First-principles data

| Formula | System | Theory | Remark | Result |
|---|---|---|---|---|
| RhCl(CO)2(a) → RhCl(CO)(a) + CO(a) on aluminum-precovered rhodium (211) at 5.6 Al nm⁻² | in-plane cell area 1.07 nm² | harmonic transition-state theory on RPBE//rev-vdW-DF2 | may be too fast, as any rise to the separated fragments isn't counted | log10 of the reaction probability per gas-surface collision at 300 °C 0.0 |
| surface reaction CH3CH2I(ads) → CH2CH2I(ads) + H(ads) on Cp-covered Mo(110) (2.3 Cp nm⁻²) | in-plane cell area 1.75 nm² | harmonic transition-state theory on rev-vdW-DF2 | this method missed its lab check on clean surfaces' barriers; any barrier to entering the layer is left out; the saddle is mainly another motion than the bond's breaking; further bonds break past the saddle | log10 of the reactive sticking probability at 300 °C, assuming no blocking by the layer 0.0 |
| HCOOH(ads) → COOH(ads) + H(ads) on Ru(0001) at a F precoverage of 11.8 nm⁻² | in-plane cell area 1.02 nm² | harmonic transition-state theory on RPBE//rev-vdW-DF2 | any barrier to entering the layer is left out | log10 of the reactive sticking probability at 300 °C, assuming no blocking by the layer -17.2 |
| the reaction Ir(EtCp)(cod)* → Ir(cod)* + (EtCp)* on Ir(211) precovered with 7.7 NH per nm² | 1.82 nm² cell, cod: 1,5-cyclooctadiene | harmonic transition-state theory on rev-vdW-DF2 | this method missed its lab check on clean surfaces' barriers; the saddle has no imaginary mode on a rigid slab; any barrier to entering the layer is left out; DFT didn't follow the whole path; may be too fast, as any rise to the separated fragments isn't counted | log10 of the reactive sticking probability at 300 °C, assuming no blocking by the layer -6.1 |
| the reaction SiH2Cl2* → SiHCl2* + H* on Si-terminated tetragonal WSi2(112) precovered with 6.4 Br per nm² | 1.24 nm² cell | harmonic transition-state theory on optB88-vdW//rev-vdW-DF2 | the same calculation in rev-vdW-DF2 missed its lab check on clean surfaces' barriers; the layer has a lower arrangement that the search missed; the barrier may be too high, as the path starts above the reactants' lowest state; the surface itself rearranges; the layer rearranges into a higher form than its reference, and a lower one may exist | log10 of the reactive sticking probability at 300 °C, assuming no blocking by the layer -14.1 |
| dissociation of RuCl2(CO)3* into RuCl2(CO)2* and CO* on the Al-terminated RuAl(100) slab precovered by CH3 at 5.6 per nm² | in-plane cell area 1.07 nm² | harmonic transition-state theory on optB88-vdW//rev-vdW-DF2 | the same calculation in rev-vdW-DF2 missed its lab check on clean surfaces' barriers; the layer rearranges into a higher form than its reference, and a lower one may exist; any barrier to entering the layer is left out; may be too fast, as any rise to the separated fragments isn't counted | log10 of the reactive sticking probability at 300 °C, assuming no blocking by the layer 0.0 |
| reaction Cu(Me-amd)* → Cu* + Me-amd* on Al-terminated θ-CuAl2(001) precovered with 2.7 CH3CH(CH2)CH3 per nm² | 1.46 nm² cell, Me-amd: N,N'-dimethylacetamidinate | harmonic transition-state theory on r2SCAN+rVV10//rev-vdW-DF2 | the same calculation in rev-vdW-DF2 missed its lab check on clean surfaces' barriers; the saddle has no imaginary mode on a rigid slab; the surface itself rearranges; the search may have missed a lower arrangement of the layer; may be too fast, as any rise to the separated fragments isn't counted | log10 of the reactive sticking probability at 300 °C, assuming no blocking by the layer 0.0 |
| reaction RhCl(CO)2* → Rh(CO)2* + Cl* on Si-terminated MnP-type RhSi(011) (axes b < a < c) precovered with 7.6 CH3 per nm² | in-plane cell area 1.58 nm² | harmonic transition-state theory on r2SCAN+rVV10//rev-vdW-DF2 | the same calculation in rev-vdW-DF2 missed its lab check on clean surfaces' barriers; the barrier may be too high, as the path starts above the reactants' lowest state; the layer rearranges into a higher form than its reference, and a lower one may exist; the search may have missed a lower arrangement of the layer; may be too fast, as any rise to the separated fragments isn't counted | log10 of the reactive sticking probability at 300 °C, assuming no blocking by the layer 0.0 |
| the reaction Al(CH3CH(CH2)CH3)2(EtCp)* → Al(CH3CH(CH2)CH3)(EtCp)* + CH3CH(CH2)CH3* on Al-terminated NiAl(100) | - | harmonic transition-state theory on optB88-vdW//rev-vdW-DF2 | the same calculation in rev-vdW-DF2 missed its lab check on barriers; no saddle was found on the path | log10 of the reaction probability per gas-surface collision at 300 °C 0.0 |